Relaxed structures from a DFT study of Ti on W's site in free-standing monolayer WSSe (Janus 2H)

They can include metastable forms and reference structures, such as a clean host or a free molecule. Learned potentials proposed many of the starting structures, and made any amorphous part.

A slab (S36Se36TiW35, charge +1, net moment 3 μB), relaxed in rev-vdW-DF2:
108
Lattice="19.4273 0 0 -9.7137 16.8245 0 0 0 19" pbc="T T F"
Se 0.001 1.877 7.925
Se 3.228 1.863 7.901
Se 6.475 1.872 7.873
Se 9.714 1.872 7.864
Se 12.953 1.871 7.873
Se 16.201 1.862 7.902
Se -1.623 4.688 7.871
Se 1.623 4.688 7.87
Se 4.858 4.671 7.872
Se 8.095 4.674 7.868
Se 11.333 4.674 7.868
Se 14.57 4.671 7.874
Se -3.241 7.48 7.862
Se 0 7.482 7.863
Se 3.241 7.48 7.862
Se 6.478 7.476 7.863
Se 9.714 7.477 7.868
Se 12.949 7.476 7.863
Se -4.855 10.277 7.862
Se -1.618 10.282 7.855
Se 1.619 10.282 7.856
Se 4.856 10.277 7.863
Se 8.098 10.282 7.873
Se 11.329 10.282 7.873
Se -6.464 13.075 7.87
Se -3.233 13.083 7.863
Se 0.001 13.085 7.856
Se 3.234 13.083 7.863
Se 6.465 13.075 7.872
Se 9.714 13.099 7.901
Se -8.086 15.885 7.925
Se -4.84 15.885 7.871
Se -1.614 15.891 7.863
Se 1.615 15.891 7.863
Se 4.842 15.885 7.872
Se 8.088 15.885 7.927
W 6.489 0 9.585
W 9.714 0.002 9.58
W 12.939 0 9.586
W 4.858 2.804 9.595
W 8.099 2.804 9.584
W 11.329 2.803 9.584
W 14.571 2.804 9.596
W -1.625 2.854 9.613
W 1.626 2.855 9.612
W -3.244 5.619 9.586
W 0 5.621 9.586
W 3.244 5.619 9.585
W 6.477 5.612 9.583
W 9.714 5.608 9.583
W 12.951 5.612 9.584
W -4.858 8.411 9.579
W -1.62 8.419 9.576
W 1.62 8.419 9.576
W 4.858 8.411 9.58
W 8.092 8.41 9.583
W 11.335 8.409 9.584
W -6.469 11.206 9.585
W -3.232 11.212 9.576
W 0.001 11.216 9.572
W 3.233 11.212 9.577
W 6.469 11.205 9.586
W 9.714 11.217 9.595
W -8.052 13.989 9.612
W -4.845 14.013 9.586
W -1.612 14.018 9.577
W 1.613 14.018 9.577
W 4.846 14.014 9.587
W 8.054 13.989 9.614
W -6.428 16.804 9.613
W 6.429 16.804 9.614
Ti 0.001 -0.001 9.662
S 0.001 1.919 11.137
S 3.241 1.871 11.139
S 6.486 1.87 11.13
S 9.714 1.868 11.128
S 12.942 1.87 11.131
S 16.187 1.871 11.14
S -1.625 4.717 11.143
S 1.626 4.717 11.143
S 4.862 4.681 11.13
S 8.096 4.675 11.125
S 11.331 4.675 11.126
S 14.566 4.682 11.131
S -3.238 7.489 11.124
S 0 7.494 11.123
S 3.238 7.489 11.124
S 6.475 7.478 11.127
S 9.714 7.476 11.125
S 12.953 7.479 11.127
S -4.846 10.275 11.124
S -1.614 10.284 11.12
S 1.615 10.283 11.121
S 4.847 10.275 11.124
S 8.09 10.273 11.13
S 11.337 10.273 11.13
S -6.44 13.057 11.143
S -3.223 13.077 11.123
S 0.001 13.08 11.121
S 3.224 13.077 11.124
S 6.441 13.057 11.144
S 9.714 13.083 11.14
S -8.049 15.863 11.138
S -4.814 15.873 11.143
S -1.608 15.884 11.125
S 1.609 15.884 11.125
S 4.815 15.873 11.145
S 8.053 15.865 11.139

A slab (S36Se36TiW35), relaxed in rev-vdW-DF2:
108
Lattice="19.4273 0 0 -9.7137 16.8245 0 0 0 19" pbc="T T F"
Se 0 1.885 7.945
Se 3.223 1.861 7.908
Se 6.471 1.871 7.874
Se 9.713 1.872 7.864
Se 12.955 1.871 7.874
Se 16.202 1.862 7.905
Se -1.623 4.69 7.879
Se 1.623 4.692 7.878
Se 4.856 4.668 7.875
Se 8.094 4.673 7.867
Se 11.332 4.673 7.866
Se 14.571 4.668 7.874
Se -3.241 7.481 7.859
Se 0 7.485 7.859
Se 3.241 7.481 7.86
Se 6.479 7.476 7.864
Se 9.713 7.477 7.866
Se 12.948 7.475 7.864
Se -4.855 10.276 7.858
Se -1.619 10.282 7.853
Se 1.619 10.282 7.853
Se 4.855 10.277 7.859
Se 8.098 10.283 7.874
Se 11.329 10.283 7.874
Se -6.465 13.074 7.879
Se -3.231 13.081 7.859
Se 0 13.085 7.852
Se 3.232 13.082 7.859
Se 6.465 13.075 7.88
Se 9.714 13.098 7.903
Se -8.081 15.882 7.943
Se -4.839 15.883 7.877
Se -1.614 15.89 7.859
Se 1.614 15.89 7.859
Se 4.841 15.884 7.879
Se 8.083 15.882 7.941
W 9.714 -0.001 9.577
W 4.854 2.802 9.599
W 8.097 2.804 9.582
W 11.33 2.805 9.582
W 14.572 2.802 9.598
W -1.631 2.855 9.621
W 1.627 2.86 9.622
W -3.246 5.627 9.585
W 0 5.633 9.588
W 3.246 5.626 9.586
W 6.477 5.609 9.583
W 9.713 5.608 9.581
W 12.95 5.609 9.582
W -4.856 8.412 9.576
W -1.62 8.42 9.573
W 1.619 8.42 9.573
W 4.856 8.413 9.577
W 8.095 8.409 9.582
W 11.333 8.409 9.582
W -6.463 11.199 9.585
W -3.232 11.211 9.573
W 0 11.216 9.568
W 3.232 11.212 9.573
W 6.464 11.199 9.586
W 9.713 11.217 9.598
W -8.061 13.985 9.62
W -4.835 14.007 9.588
W -1.612 14.016 9.573
W 1.612 14.017 9.573
W 4.835 14.007 9.588
W 8.061 13.988 9.62
W -6.424 16.803 9.621
W -3.218 16.822 9.586
W 3.218 16.823 9.585
W 6.429 16.808 9.62
Ti 9.713 16.819 9.682
S 0 1.934 11.119
S 3.242 1.871 11.144
S 6.487 1.868 11.129
S 9.714 1.867 11.122
S 12.94 1.868 11.128
S 16.182 1.873 11.146
S -1.629 4.729 11.138
S 1.628 4.732 11.14
S 4.861 4.683 11.129
S 8.096 4.674 11.123
S 11.331 4.674 11.123
S 14.566 4.683 11.128
S -3.239 7.494 11.122
S 0 7.503 11.122
S 3.238 7.495 11.123
S 6.474 7.478 11.122
S 9.714 7.475 11.124
S 12.953 7.478 11.121
S -4.843 10.272 11.123
S -1.614 10.284 11.115
S 1.614 10.284 11.115
S 4.843 10.273 11.123
S 8.088 10.272 11.128
S 11.339 10.272 11.128
S -6.434 13.05 11.137
S -3.216 13.072 11.122
S 0 13.08 11.115
S 3.216 13.073 11.122
S 6.435 13.05 11.136
S 9.714 13.075 11.148
S -8.037 15.857 11.12
S -4.802 15.868 11.139
S -1.604 15.881 11.122
S 1.605 15.881 11.122
S 4.805 15.87 11.137
S 8.037 15.857 11.121

A slab (S36Se36TiW35, charge -1, net moment 1 μB), relaxed in rev-vdW-DF2:
108
Lattice="19.4273 0 0 -9.7137 16.8245 0 0 0 19" pbc="T T F"
Se 0 1.881 7.912
Se 3.228 1.864 7.892
Se 6.472 1.87 7.875
Se 9.714 1.87 7.871
Se 12.956 1.869 7.876
Se 16.2 1.863 7.893
Se -1.62 4.685 7.875
Se 1.62 4.685 7.875
Se 4.855 4.67 7.876
Se 8.094 4.673 7.872
Se 11.334 4.673 7.873
Se 14.572 4.67 7.876
Se -3.239 7.481 7.866
Se 0 7.483 7.867
Se 3.239 7.481 7.867
Se 6.477 7.477 7.871
Se 9.714 7.478 7.873
Se 12.951 7.477 7.871
Se -4.854 10.279 7.866
Se -1.618 10.282 7.863
Se 1.618 10.282 7.863
Se 4.855 10.279 7.867
Se 8.097 10.285 7.876
Se 11.331 10.285 7.876
Se -6.466 13.078 7.875
Se -3.232 13.083 7.866
Se 0 13.084 7.863
Se 3.233 13.083 7.867
Se 6.466 13.079 7.876
Se 9.714 13.098 7.893
Se -8.085 15.884 7.911
Se -4.846 15.885 7.875
Se -1.615 15.889 7.866
Se 1.616 15.889 7.867
Se 4.846 15.885 7.876
Se 8.085 15.884 7.912
Ti 0.001 0 9.635
W -1.625 2.84 9.605
W 1.626 2.84 9.605
W 4.855 2.803 9.593
W 8.095 2.803 9.586
W 11.332 2.803 9.587
W 14.573 2.803 9.594
W -3.24 5.622 9.587
W 0 5.626 9.588
W 3.24 5.622 9.587
W 6.476 5.609 9.586
W 9.714 5.608 9.586
W 12.952 5.609 9.586
W -4.854 8.414 9.583
W -1.618 8.418 9.581
W 1.619 8.418 9.581
W 4.854 8.414 9.583
W 8.094 8.412 9.587
W 11.334 8.412 9.586
W -6.464 11.207 9.587
W -3.232 11.213 9.58
W 0 11.216 9.578
W 3.232 11.213 9.581
W 6.465 11.207 9.588
W 9.714 11.219 9.594
W -8.067 13.997 9.604
W -4.841 14.011 9.587
W -1.613 14.017 9.58
W 1.614 14.017 9.581
W 4.841 14.011 9.589
W 8.067 13.996 9.605
W -6.441 16.812 9.604
W -3.224 16.819 9.587
W 0 16.821 9.583
W 3.225 16.819 9.588
W 6.441 16.812 9.605
S 0 1.914 11.119
S 3.239 1.87 11.136
S 6.48 1.866 11.128
S 9.714 1.867 11.126
S 12.947 1.867 11.129
S 16.189 1.87 11.136
S -1.623 4.709 11.136
S 1.624 4.709 11.136
S 4.857 4.679 11.128
S 8.095 4.673 11.126
S 11.333 4.673 11.127
S 14.571 4.679 11.128
S -3.236 7.489 11.127
S 0 7.494 11.127
S 3.237 7.488 11.127
S 6.474 7.479 11.126
S 9.714 7.477 11.127
S 12.954 7.479 11.126
S -4.846 10.277 11.127
S -1.615 10.284 11.123
S 1.615 10.284 11.123
S 4.847 10.277 11.127
S 8.09 10.279 11.129
S 11.338 10.279 11.128
S -6.447 13.064 11.136
S -3.223 13.077 11.126
S 0 13.081 11.123
S 3.224 13.077 11.127
S 6.448 13.064 11.137
S 9.714 13.085 11.136
S -8.055 15.867 11.119
S -4.824 15.876 11.135
S -1.61 15.883 11.127
S 1.61 15.883 11.127
S 4.824 15.876 11.137
S 8.056 15.867 11.119

A slab (S36Se36TiW35, charge -2), relaxed in rev-vdW-DF2:
108
Lattice="19.4273 0 0 -9.7137 16.8245 0 0 0 19" pbc="T T F"
Se 0.001 1.869 7.878
Se 3.231 1.865 7.877
Se 6.473 1.867 7.872
Se 9.714 1.868 7.872
Se 12.955 1.867 7.874
Se 16.197 1.865 7.879
Se -1.617 4.676 7.868
Se 1.617 4.675 7.868
Se 4.853 4.671 7.872
Se 8.093 4.673 7.873
Se 11.334 4.672 7.873
Se 14.574 4.671 7.873
Se -3.236 7.479 7.868
Se 0 7.479 7.868
Se 3.236 7.479 7.868
Se 6.474 7.479 7.871
Se 9.713 7.48 7.872
Se 12.953 7.479 7.871
Se -4.854 10.283 7.868
Se -1.617 10.282 7.867
Se 1.618 10.282 7.867
Se 4.854 10.283 7.868
Se 8.093 10.287 7.872
Se 11.332 10.287 7.872
Se -6.472 13.087 7.867
Se -3.235 13.085 7.868
Se 0.001 13.084 7.867
Se 3.236 13.085 7.87
Se 6.472 13.087 7.87
Se 9.714 13.096 7.877
Se -8.095 15.891 7.877
Se -4.855 15.887 7.867
Se -1.617 15.887 7.869
Se 1.619 15.887 7.87
Se 4.856 15.887 7.87
Se 8.095 15.891 7.88
Ti 0.001 0.001 9.594
W -1.622 2.825 9.588
W 1.624 2.824 9.587
W 4.856 2.803 9.585
W 8.095 2.801 9.585
W 11.333 2.802 9.586
W 14.573 2.803 9.587
W -3.233 5.617 9.584
W 0 5.617 9.584
W 3.233 5.616 9.583
W 6.473 5.609 9.584
W 9.713 5.609 9.585
W 12.954 5.61 9.585
W -4.853 8.415 9.583
W -1.618 8.417 9.582
W 1.617 8.417 9.582
W 4.852 8.415 9.583
W 8.092 8.414 9.584
W 11.334 8.414 9.584
W -6.466 11.217 9.583
W -3.233 11.215 9.582
W 0 11.216 9.582
W 3.233 11.215 9.583
W 6.465 11.216 9.585
W 9.713 11.22 9.585
W -8.079 14.007 9.587
W -4.848 14.016 9.584
W -1.615 14.017 9.583
W 1.616 14.016 9.583
W 4.848 14.016 9.586
W 8.08 14.006 9.589
W -6.455 16.817 9.587
W -3.232 16.816 9.584
W 0 16.82 9.584
W 3.233 16.816 9.586
W 6.456 16.818 9.589
S 0.001 1.887 11.121
S 3.236 1.867 11.121
S 6.476 1.865 11.123
S 9.713 1.866 11.125
S 12.952 1.865 11.125
S 16.194 1.868 11.123
S -1.618 4.688 11.131
S 1.619 4.687 11.131
S 4.853 4.675 11.123
S 8.093 4.673 11.124
S 11.334 4.673 11.124
S 14.574 4.676 11.124
S -3.235 7.484 11.125
S 0 7.485 11.125
S 3.234 7.482 11.125
S 6.472 7.479 11.123
S 9.713 7.48 11.124
S 12.955 7.48 11.124
S -4.851 10.282 11.125
S -1.616 10.283 11.125
S 1.616 10.282 11.125
S 4.85 10.281 11.126
S 8.091 10.285 11.123
S 11.336 10.285 11.122
S -6.463 13.079 11.13
S -3.231 13.082 11.125
S 0 13.082 11.126
S 3.231 13.081 11.127
S 6.463 13.079 11.132
S 9.714 13.09 11.122
S -8.079 15.881 11.12
S -4.844 15.882 11.131
S -1.616 15.884 11.126
S 1.615 15.884 11.127
S 4.845 15.882 11.133
S 8.082 15.882 11.121
